Relaxed structures from a DFT study of these cases:
- C on O's site with added H near the interface of amorphous HfO2 on amorphous InGa3Zn2O8
- C on O's site near the interface of amorphous HfO2 on amorphous InGa3Zn2O8

They can include metastable forms and reference structures, such as a clean host or a free molecule. Learned potentials proposed many of the starting structures, and made any amorphous part.

A periodic cell (CGa30Hf40In10O159Zn20, charge -1, net moment 1 μB), relaxed in r2SCAN:
260
Lattice="11 0 0 0 11 0 0 0 25.96" pbc="T T T"
O 6.282 8.372 -0.001
Ga 0.86 4.825 0.194
O 0.634 1.318 0.374
Ga 1.805 9.342 0.546
O 4.51 5.725 0.727
O 4.249 10.976 0.656
O 0.52 8.045 0.816
O 10.267 5.812 0.94
O 3.441 8.443 0.91
Zn 4.763 1.867 0.992
In 9.733 2.442 1.103
O 7.678 9.958 1.309
Zn 7.286 0.856 1.699
O 1.831 5.508 1.667
O 7.173 5.859 1.699
Zn 7.07 7.963 1.78
In 9.778 9.806 1.795
O 1.038 10.352 1.928
Ga 1.391 1.289 2.129
O 6.21 2.612 2.132
Zn 5.718 4.564 2.083
Ga 4.485 9.768 2.093
O 3.152 2.013 2.185
Ga 0.494 6.76 2.264
O 9.028 7.773 2.311
O 9.344 0.842 2.44
O 0.585 3.039 2.361
O 8.854 3.713 2.549
Ga 8.88 5.595 2.534
In 3.462 6.765 2.46
Zn 2.648 3.84 2.667
O 5.74 0.062 2.946
O 5.23 8.075 2.852
O 1.691 7.845 3.154
O 4.252 4.911 3.363
O 10.574 5.77 3.543
O 3.334 10.148 3.49
Zn 7.521 2.858 3.645
Zn 4.029 1.005 3.728
Ga 1.485 9.656 3.726
Ga 0.189 4.064 3.899
O 1.159 0.726 4.05
O 10.264 9.644 3.95
O 8.144 6.074 4.276
Ga 6.716 10.677 4.436
In 10.056 0.747 4.494
O 1.936 4.251 4.511
In 9.021 7.978 4.47
Ga 5.437 7.89 4.714
O 7.082 8.919 4.667
O 7.971 1.048 4.846
O 3.484 6.914 4.848
O 10.284 2.857 4.959
O 6.543 3.617 5.081
Ga 3.469 5.064 5.149
O 3.657 1.95 5.305
Ga 7.197 5.228 5.571
O 1.543 9.299 5.581
O 5.899 6.489 5.783
O 5.811 0.315 5.901
In 1.853 1.22 6.01
Ga 2.731 8.042 6.086
Zn 5.012 2.944 6.202
O 4.526 8.767 6.275
O 9.759 7.881 6.403
O 10.796 0.328 6.594
O 10.919 5.099 6.631
Ga 7.398 1.212 6.681
Ga 10.493 3.327 6.715
O 4.021 4.568 6.846
Zn 10.982 9.319 6.772
Ga 4.647 10.472 7.03
O 8.133 5.165 7.188
O 1.091 2.645 7.336
Ga 9.586 6.299 7.281
Zn 5.556 7.373 7.438
O 2.907 10.968 7.371
O 9.103 2.405 7.545
O 6.327 2.415 7.558
O 8.268 10.852 7.601
O 2.042 7.392 7.652
Zn 1.153 5.628 8.046
Ga 9.845 0.69 8.238
O 7.222 7.896 8.254
O 5.655 10.597 8.53
In 7.729 3.658 8.705
Ga 4.271 4.737 8.808
O 0.26 9.749 8.778
Ga 7.269 9.669 8.806
O 10.456 6.248 8.895
O 4.525 6.713 8.926
Ga 2.088 10.295 8.905
Zn 1.861 2.618 9.018
O 3.863 2.898 9.138
Zn 5.47 1.56 9.197
Ga 2.791 7.379 9.418
O 6.113 4.787 9.479
O 3.392 9.176 9.548
O 2.428 5.417 9.558
O 1.996 0.758 9.964
O 10.012 1.299 10.008
O 7.158 2.119 10.111
In 6.539 6.824 10.056
O 8.516 10.204 10.111
Ga 10.603 8.651 10.233
O 8.848 4.234 10.526
O 6.274 8.938 10.517
Ga 9.734 5.884 10.571
O 1.309 7.803 10.615
Ga 4.699 9.887 10.749
O 4.832 0.696 10.829
O 1.316 3.108 10.806
C 8.951 7.623 10.785
Ga 8.266 0.875 10.943
Zn 0.483 0.523 11.096
In 3.358 2.046 11.221
Ga 1.949 4.826 11.417
Zn 7.343 3.432 11.639
O 3.681 4.102 11.638
Ga 7.843 9.069 11.649
O 0.075 5.243 11.681
O 5.48 6.631 11.84
O 0.123 9.692 11.86
In 10.336 3.115 11.951
O 4.275 9.204 12.393
O 7.396 10.806 12.358
O 8.512 2.024 12.454
Ga 4.923 5.076 12.48
Ga 1.199 8.072 12.501
O 2.183 6.379 12.809
O 0.154 1.333 12.863
O 2.99 1.028 13.009
O 6.296 4.009 13.055
Zn 5.692 8.084 13.166
O 7.595 8.218 13.278
O 1.452 3.804 13.355
O 10.657 7.421 13.412
Zn 10.435 10.491 13.473
Zn 3.461 10.243 13.684
O 9.794 4.164 13.796
Hf 0.291 5.525 13.847
Hf 7.422 0.819 14.117
Hf 1.71 2.046 14.106
O 2.098 8.63 14.119
O 4.348 5.298 14.296
Zn 8.978 7.605 14.448
Hf 3.204 6.943 14.695
O 8.945 10.686 14.726
O 5.77 2.014 14.778
O 4.943 7.971 14.964
Hf 5.646 3.994 15.087
O 0.481 10.673 15.107
O 8.577 2.163 15.339
O 6.137 10.604 15.312
O 1.698 5.686 15.354
O 3.189 2.572 15.534
O 7.261 5.046 15.609
O 10.098 5.956 15.595
O 3.274 10.63 15.56
O 0.597 2.062 15.804
Hf 9.095 4.14 15.758
Hf 9.997 0.843 16.106
O 8.011 7.938 16.097
Hf 4.638 0.969 16.151
Hf 1.578 9.426 16.18
Hf 6.195 8.841 16.424
O 2.748 7.662 16.62
O 0.02 8.081 16.744
O 10.967 4.067 17.006
O 5.401 3.943 17.091
Hf 0.681 6.163 17.052
Hf 1.885 2.97 17.181
O 10.097 10.37 17.519
O 5.986 1.192 17.646
O 5.511 7.164 17.553
O 8.454 4.255 17.704
Hf 9.153 8.473 17.738
Hf 6.842 5.581 17.823
O 3.518 1.825 17.908
O 9.558 1.809 17.896
O 7.492 9.649 17.937
O 4.95 9.701 17.925
O 2.157 10.072 17.932
O 2.186 4.819 18.013
Hf 3.705 8.066 18.441
O 1.077 1.787 18.616
O 8.249 6.823 18.662
Hf 5.294 2.81 18.838
Hf 10.071 3.626 18.872
O 10.764 5.743 18.887
O 1.681 7.508 19.015
Hf 6.419 10.904 19.23
Hf 10.077 0.399 19.27
Hf 2.681 0.476 19.341
O 6.103 4.73 19.464
O 10.145 8.416 19.554
O 3.86 6.423 19.669
O 6.937 2.071 19.819
Hf 1.792 5.614 19.918
O 4.642 0.916 20.014
O 3.28 9.402 20.112
O 8.366 10.787 20.133
O 8.867 4.508 20.248
O 0.78 10.769 20.2
O 0.732 3.9 20.328
O 4.174 3.424 20.439
Hf 9.471 6.481 20.43
O 9.856 2.073 20.468
Hf 0.975 8.753 20.518
O 6.145 9.721 20.946
O 2.368 1.583 21.158
Hf 4.747 5.301 21.189
Hf 7.636 3.246 21.284
O 0.41 6.769 21.269
O 8.06 7.663 21.313
Hf 0.563 2.287 21.521
O 2.665 5.578 21.747
Hf 8.109 9.606 21.814
Hf 4.376 9.026 21.875
O 10.265 9.454 21.94
Hf 4.215 1.99 22.009
O 6.645 4.879 22
O 5.298 7.159 22.018
O 2.282 8.42 22.161
O 6.231 2.124 22.505
O 9.143 5.693 22.464
O 4.232 10.945 22.528
O 8.707 2.791 22.945
O 4.242 3.955 22.908
Hf 7.242 6.655 22.942
O 0.476 3.465 23.124
Hf 1.627 6.74 23.076
O 0.42 0.921 23.229
O 7.191 8.69 23.487
O 8.665 10.744 23.494
Hf 10.663 10.136 23.744
Hf 9.656 4.362 23.868
O 3.165 1.697 24.024
O 0.317 8.181 23.963
O 4.269 8.904 24.022
Hf 7.1 2.19 24.404
O 3.099 6.341 24.405
O 0.309 5.77 24.513
O 5.791 5.946 24.463
Hf 3.911 10.842 24.558
O 6.06 0.296 24.695
Hf 1.263 2.162 24.661
O 8.468 6.571 24.726
Hf 4.138 4.464 24.793
O 1.904 10.269 24.938
O 8.02 3.925 25.049
Hf 7.486 9.942 25.144
O 5.417 2.985 25.403
Hf 10.185 7.336 25.395
Hf 4.63 7.434 25.359
O 10.666 3.476 25.521
O 2.326 3.804 25.479
O 9.596 9.4 25.506
Zn 7.199 5.476 25.806
O 8.209 1.276 25.876

A periodic cell (CGa30Hf40In10O159Zn20, charge -2), relaxed in r2SCAN:
260
Lattice="11 0 0 0 11 0 0 0 25.96" pbc="T T T"
O 6.275 8.445 0.016
Ga 0.925 4.859 0.141
O 0.71 1.35 0.377
Ga 1.831 9.39 0.542
O 4.3 10.999 0.647
O 4.542 5.767 0.749
O 0.493 8.13 0.831
O 10.319 5.85 0.887
O 3.45 8.473 0.907
Zn 4.818 1.886 0.999
In 9.811 2.467 1.103
O 7.76 9.977 1.283
O 1.856 5.526 1.639
Zn 7.351 0.867 1.695
O 7.195 5.866 1.702
Zn 7.096 7.991 1.776
In 9.833 9.803 1.808
O 1.083 10.388 1.94
Ga 1.443 1.3 2.149
O 6.269 2.624 2.122
Zn 5.734 4.576 2.091
Ga 4.523 9.783 2.087
O 3.194 2.035 2.179
Ga 0.517 6.776 2.232
O 9.025 7.767 2.347
O 0.616 3.042 2.378
O 9.388 0.869 2.453
O 8.919 3.743 2.542
In 3.484 6.774 2.476
Ga 8.882 5.631 2.567
Zn 2.647 3.849 2.688
O 5.796 0.059 2.939
O 5.248 8.085 2.862
O 1.714 7.862 3.122
O 4.248 4.9 3.365
O 10.595 5.804 3.521
O 3.364 10.173 3.475
Zn 7.592 2.858 3.639
Zn 4.075 1.008 3.73
Ga 1.52 9.664 3.734
Ga 0.158 4.077 3.885
O 10.313 9.648 3.954
O 1.178 0.762 4.068
O 8.176 6.047 4.326
Ga 6.758 10.669 4.446
In 10.079 0.791 4.516
O 1.893 4.302 4.524
In 9.066 7.959 4.501
Ga 5.47 7.883 4.731
O 7.112 8.903 4.67
O 3.463 6.904 4.845
O 7.997 1.03 4.883
O 10.231 2.965 5.011
O 6.568 3.597 5.039
O 3.641 2.029 5.234
Ga 3.457 5.062 5.152
Ga 7.218 5.18 5.61
O 1.609 9.293 5.576
O 5.873 6.42 5.732
O 5.813 0.292 5.888
In 1.874 1.296 6.025
Zn 5.035 2.941 6.142
Ga 2.761 8.016 6.122
O 4.57 8.695 6.31
O 9.771 7.896 6.429
O 10.804 0.341 6.559
Ga 7.397 1.188 6.749
Zn 0.011 9.332 6.694
Ga 10.373 3.436 6.797
O 4.015 4.545 6.831
Ga 4.717 10.404 7.04
O 10.553 5.203 7.136
O 3.005 0.022 7.344
O 1.009 2.703 7.295
O 7.944 5.137 7.32
O 9.027 2.332 7.513
O 6.238 2.381 7.53
Zn 5.641 7.184 7.465
Ga 9.082 6.624 7.596
O 8.272 10.745 7.601
O 2.075 7.396 7.701
O 7.414 7.694 8.059
Ga 9.81 0.669 8.175
Zn 0.906 5.872 8.23
O 5.726 10.435 8.538
O 0.449 9.737 8.615
Ga 7.395 9.441 8.72
Ga 4.156 4.628 8.764
In 7.637 3.543 8.857
O 4.541 6.659 8.946
Ga 2.203 10.316 8.861
Zn 1.716 2.615 9.005
Zn 5.397 1.543 9.177
O 3.701 2.835 9.153
O 10.22 6.862 9.152
O 5.902 4.564 9.515
Ga 2.842 7.381 9.469
O 2.351 5.435 9.568
O 3.452 9.176 9.576
O 7.254 1.668 9.752
O 1.928 0.737 9.943
Ga 10.713 8.634 9.939
O 8.929 9.246 9.893
O 9.896 0.939 10.005
O 9.127 4.076 10.251
In 6.273 6.515 10.311
O 6.376 8.857 10.388
O 1.339 7.819 10.618
Ga 9.527 5.865 10.651
Ga 4.848 9.907 10.66
O 4.79 0.731 10.822
O 1.141 3.097 10.755
Ga 8.236 0.883 11
Zn 0.471 0.369 11.094
In 3.21 1.98 11.252
Ga 1.798 4.788 11.346
Ga 7.981 8.663 11.461
C 8.062 6.718 11.555
O 0.001 5.347 11.659
O 3.463 3.998 11.796
O 10.952 9.526 11.8
In 10.147 3.108 11.914
O 4.91 6.637 11.968
O 7.967 10.404 12.166
O 4.536 9.451 12.415
O 8.14 1.921 12.54
Ga 1.013 8.045 12.515
Ga 4.714 4.973 12.629
O 10.776 1.208 12.686
O 2.565 0.933 12.94
Zn 7.785 5.288 12.887
O 2.029 6.326 12.856
O 6.272 4.139 13.143
Zn 9.827 10.484 13.11
Zn 5.624 8.053 13.163
O 1 3.615 13.31
O 10.537 7.376 13.522
O 9.368 4.353 13.64
Zn 3.322 10.24 13.592
Hf 0.217 5.446 13.826
Hf 7.225 0.947 14.085
O 1.976 8.664 14.068
Hf 1.245 1.827 14.18
O 7.242 8.181 14.197
O 4.249 5.183 14.487
Zn 8.938 7.37 14.626
Hf 3.089 6.9 14.666
O 8.749 10.714 14.703
O 5.421 1.925 14.818
O 4.734 7.972 14.969
O 0.475 0.037 15.212
Hf 5.674 3.918 15.153
O 6.09 10.524 15.241
O 10.559 2.419 15.286
O 1.64 5.612 15.327
O 8.043 2.124 15.45
O 3.159 10.57 15.514
O 2.49 2.522 15.588
O 7.32 4.963 15.597
O 10.146 5.737 15.638
Hf 9.184 3.924 15.797
Hf 9.718 0.804 16.074
Hf 6.376 8.629 16.072
Hf 1.444 9.508 16.157
Hf 4.711 0.576 16.291
O 8.069 7.425 16.445
O 2.59 7.641 16.589
O 10.931 8.032 16.699
Hf 0.739 6.168 17.044
O 0.149 3.962 17.14
O 5.424 4.051 17.139
Hf 2.009 3.061 17.377
O 5.54 7.261 17.486
O 10.2 10.327 17.474
O 6.156 1.248 17.617
O 8.565 4.319 17.71
Hf 6.977 5.698 17.732
O 7.518 9.637 17.705
Hf 9.169 8.437 17.84
O 4.909 9.913 17.751
O 3.647 1.831 17.898
O 9.535 1.817 17.884
O 2.203 9.985 17.905
O 2.345 4.967 18.012
Hf 3.73 8.146 18.316
O 1.129 1.619 18.512
Hf 5.44 2.841 18.805
Hf 10.127 3.619 18.904
O 10.824 5.754 18.906
O 8.255 6.839 18.89
O 1.741 7.552 19.034
Hf 6.537 10.903 19.114
Hf 10.248 0.403 19.189
Hf 2.829 0.415 19.301
O 6.245 4.778 19.45
O 3.954 6.528 19.636
O 10.222 8.401 19.592
O 7.07 2.11 19.823
Hf 1.88 5.669 19.908
O 4.789 0.923 19.976
O 8.49 10.725 19.989
O 3.427 9.434 20.059
O 0.92 3.839 20.203
O 0.911 10.761 20.205
O 10.022 2.034 20.435
O 4.306 3.447 20.409
O 9.02 4.495 20.358
Hf 9.537 6.486 20.501
Hf 1.038 8.767 20.533
O 6.246 9.727 20.85
O 2.508 1.558 21.078
Hf 4.855 5.362 21.097
Hf 7.648 3.313 21.29
O 0.49 6.759 21.3
O 8.187 7.718 21.41
Hf 0.71 2.258 21.474
O 2.774 5.614 21.718
Hf 4.493 9.051 21.837
Hf 8.176 9.669 21.774
O 10.348 9.494 21.93
Hf 4.324 2.007 21.973
O 6.706 4.953 22.016
O 5.378 7.191 22.009
O 2.386 8.443 22.119
O 6.31 2.153 22.518
O 4.371 10.961 22.517
O 9.186 5.753 22.582
O 8.779 2.78 22.899
O 4.315 3.961 22.883
Hf 7.278 6.732 22.991
O 0.597 3.461 23.063
Hf 1.723 6.775 23.058
O 0.514 0.94 23.199
O 7.127 8.805 23.424
O 8.731 10.772 23.467
Hf 10.738 10.166 23.733
Hf 9.782 4.296 23.793
O 3.249 1.7 23.989
O 0.428 8.221 23.955
O 4.295 8.913 24.012
Hf 7.17 2.239 24.417
O 3.156 6.346 24.406
O 0.366 5.79 24.465
O 5.835 5.982 24.488
Hf 4 10.85 24.546
O 6.145 0.341 24.722
Hf 1.362 2.155 24.655
Hf 4.213 4.487 24.752
O 8.411 6.86 24.81
O 1.961 10.328 24.937
O 8.106 4.018 24.97
Hf 7.55 9.945 25.112
O 5.493 3.025 25.406
O 2.394 3.822 25.441
Hf 10.244 7.363 25.352
Hf 4.653 7.46 25.386
O 10.746 3.485 25.489
O 9.666 9.454 25.47
Zn 7.299 5.533 25.801
O 8.292 1.363 25.884

A periodic cell (CGa30Hf40In10O159Zn20, charge +3, net moment 1 μB), relaxed in r2SCAN:
260
Lattice="11 0 0 0 11 0 0 0 25.96" pbc="T T T"
O 6.381 8.36 0.002
Ga 0.908 4.882 0.206
O 0.636 1.383 0.41
Ga 1.889 9.338 0.538
O 4.434 10.922 0.639
O 4.598 5.709 0.753
O 0.614 8.04 0.816
Zn 4.914 1.821 0.937
O 3.521 8.432 0.9
In 9.694 2.441 0.985
O 10.335 5.83 0.965
O 7.761 9.934 1.349
O 1.909 5.602 1.645
O 7.269 5.838 1.719
Zn 7.358 0.82 1.759
Zn 7.192 7.942 1.77
In 9.855 9.818 1.819
O 1.096 10.365 1.899
O 3.253 1.948 2.028
Zn 5.805 4.535 2.044
Ga 1.463 1.318 2.106
Ga 4.615 9.751 2.085
O 6.301 2.6 2.164
Zn 2.773 3.832 2.195
Ga 0.566 6.819 2.291
O 9.155 7.775 2.315
O 9.424 0.875 2.428
In 3.558 6.789 2.422
O 0.889 3.158 2.484
O 8.995 3.69 2.508
Ga 9.004 5.567 2.511
O 5.377 8.088 2.802
O 5.851 0.055 2.985
O 1.778 7.867 3.221
O 4.193 4.729 3.253
O 3.425 10.178 3.437
Zn 4.145 1.039 3.605
Zn 7.661 2.886 3.622
O 10.685 5.804 3.572
Ga 1.574 9.71 3.669
O 1.219 0.776 3.994
Ga 0.388 4.143 3.969
O 10.363 9.646 3.988
O 8.263 6.036 4.256
In 10.133 0.8 4.445
In 9.144 7.931 4.476
Ga 6.816 10.656 4.473
O 3.766 6.868 4.655
Ga 5.607 7.864 4.654
O 7.221 8.911 4.703
O 8.069 1.018 4.888
O 10.339 2.98 4.976
Ga 3.623 4.979 5.009
O 3.7 2.138 5.068
O 1.803 4.655 5.134
O 6.8 3.559 5.176
O 1.744 9.403 5.526
Ga 7.357 5.232 5.588
O 6.087 6.512 5.773
Ga 2.884 8.032 5.773
O 5.881 0.311 5.934
In 1.985 1.312 5.881
Zn 5.159 2.835 6.059
O 4.648 8.733 6.214
O 10.888 0.256 6.476
O 9.798 7.837 6.469
Zn 0.128 9.219 6.569
Ga 7.458 1.252 6.682
O 4.229 4.492 6.682
Ga 10.417 3.372 6.755
Zn 1.612 5.247 7.033
Ga 4.732 10.404 7.018
O 1.069 2.637 7.208
O 2.141 7.18 7.21
O 3.07 0.145 7.278
O 8.084 5.323 7.327
O 10.719 5.052 7.387
Zn 5.799 7.374 7.409
O 9.036 2.362 7.511
O 6.277 2.328 7.594
Ga 9.538 6.466 7.644
O 8.272 10.806 7.646
Ga 9.926 0.655 7.968
O 0.546 9.46 8.544
In 7.555 3.766 8.637
Ga 4.211 4.446 8.579
O 7.274 7.838 8.641
O 5.628 10.384 8.641
Ga 2.159 10.383 8.684
O 4.667 6.734 8.796
Ga 7.338 9.66 8.807
Zn 1.724 2.455 8.928
O 2.468 5.108 8.875
Ga 2.939 7.21 8.888
O 3.769 2.669 9.077
Zn 5.45 1.511 9.265
O 3.313 9.086 9.258
O 5.832 4.604 9.425
O 10.017 7.032 9.401
O 10.19 0.96 9.738
O 1.918 0.678 9.924
Ga 0.377 8.196 9.884
O 7.201 2.248 10.064
In 6.315 6.565 10.155
O 1.808 7.066 10.367
O 8.056 10.333 10.394
Ga 8.54 1.119 10.533
O 8.182 4.984 10.52
Ga 4.502 9.826 10.499
O 1.155 3.202 10.616
Ga 1.798 5.047 10.697
O 4.646 0.618 10.81
Ga 9.562 6.094 10.978
Zn 0.507 0.064 11.072
In 3.217 2.176 11.148
O 5.965 8.801 11.098
O 3.37 4.315 11.466
O 0.529 9.116 11.492
O 0.131 5.321 11.641
Zn 7.392 3.514 11.738
O 5.501 6.373 12.013
Ga 7.295 9.803 12.008
O 8.778 2.063 12.119
In 10.665 3.066 12.151
O 3.555 9.193 12.153
C 9.159 7.385 12.469
Ga 1.923 8.297 12.467
Ga 4.649 4.886 12.599
O 8.121 8.114 12.612
O 0.108 0.962 12.719
O 2.837 1.333 12.943
Zn 5.192 8.064 12.853
O 5.981 3.634 12.961
O 2.209 6.512 13.022
O 6.089 10.809 13.045
Zn 9.353 0.376 13.231
Zn 3.927 10.76 13.323
O 9.934 7.218 13.469
O 1.166 3.52 13.632
O 9.632 4.374 13.606
Hf 0.506 5.399 13.847
Hf 1.423 1.514 14.359
O 4.397 5.211 14.435
O 1.931 8.522 14.378
Hf 6.575 0.839 14.675
O 5.03 8.024 14.763
Hf 3.276 6.914 14.884
O 8.407 10.952 14.894
Zn 8.643 6.724 14.993
O 2.912 10.88 15.042
O 4.988 2.032 15.107
O 7.592 2.611 15.144
Hf 5.903 3.929 15.114
O 10.367 2.186 15.187
O 0.353 10.893 15.303
O 1.781 5.631 15.445
O 7.399 5.277 15.461
Hf 9.227 3.862 15.601
O 10.266 5.75 15.603
O 5.54 10.544 15.741
O 2.373 2.261 15.981
O 8.013 8.068 16.103
Hf 1.566 9.5 16.115
Hf 9.707 0.64 16.236
Hf 4.012 0.871 16.521
Hf 6.172 8.776 16.552
O 2.817 7.793 16.709
O 0.031 8.074 16.734
O 0.052 3.891 17.067
O 5.576 3.98 17.104
Hf 0.71 6.177 17.097
O 5.473 7.049 17.424
O 8.497 4.258 17.528
O 2.632 10.532 17.601
O 5.764 1.136 17.713
Hf 1.823 3.118 17.672
O 10.323 10.321 17.663
Hf 6.889 5.56 17.835
Hf 9.21 8.514 17.793
O 7.611 9.831 17.813
O 9.376 1.743 17.909
O 2.273 5.048 18.071
O 3.485 2.053 18.244
O 5.158 9.454 18.273
Hf 3.756 7.981 18.547
O 8.252 6.881 18.629
O 0.913 1.657 18.71
Hf 9.944 3.611 18.834
Hf 5.372 2.848 18.872
O 10.738 5.735 18.859
O 1.691 7.576 19.058
Hf 10.144 0.433 19.346
Hf 6.448 10.906 19.283
Hf 2.721 0.455 19.519
O 6.123 4.795 19.485
O 10.158 8.386 19.606
O 7 2.079 19.817
O 3.891 6.439 19.782
Hf 1.796 5.679 20
O 4.679 0.885 20.135
O 0.842 3.854 20.123
O 3.23 9.433 20.111
O 8.79 4.544 20.163
O 0.85 10.708 20.222
O 8.414 10.771 20.164
Hf 9.477 6.487 20.428
O 9.836 2.148 20.523
O 4.287 3.422 20.509
Hf 0.977 8.735 20.629
O 6.197 9.747 21.042
O 2.381 1.662 21.208
Hf 7.708 3.221 21.329
Hf 4.805 5.28 21.269
O 0.429 6.734 21.306
O 8.085 7.663 21.317
Hf 0.584 2.397 21.552
O 2.684 5.534 21.798
Hf 4.415 9.021 21.905
Hf 8.156 9.608 21.856
O 6.703 4.854 22.037
O 10.328 9.464 21.974
Hf 4.278 1.993 22.052
O 5.36 7.161 22.079
O 2.349 8.376 22.187
O 9.192 5.644 22.404
O 6.298 2.118 22.509
O 4.194 10.937 22.542
Hf 7.313 6.641 22.947
O 8.761 2.828 23.011
O 4.304 3.963 22.953
O 0.558 3.558 23.13
Hf 1.691 6.716 23.137
O 0.459 0.983 23.242
O 8.729 10.774 23.512
O 7.351 8.648 23.556
Hf 10.719 10.175 23.772
Hf 9.677 4.434 23.937
O 0.378 8.205 23.989
O 4.349 8.908 24.029
O 3.239 1.734 24.084
Hf 7.176 2.158 24.405
O 3.178 6.328 24.438
O 0.37 5.804 24.546
O 5.882 5.921 24.497
O 6.121 0.293 24.636
Hf 3.971 10.852 24.572
Hf 1.325 2.193 24.681
O 8.609 6.397 24.697
Hf 4.215 4.457 24.833
O 1.96 10.319 24.962
O 8.151 3.82 25.214
Hf 7.552 9.967 25.18
O 5.522 2.989 25.412
Hf 4.733 7.439 25.352
Hf 10.237 7.375 25.418
O 10.762 3.51 25.521
O 9.66 9.412 25.526
O 2.408 3.813 25.601
Zn 7.274 5.417 25.827
O 8.236 1.176 25.882
